DFT results

NaGd(SO4)2·H2O [P3221] was studied in DFT (r2SCAN), where its μ_0M_s equals 0.47 T.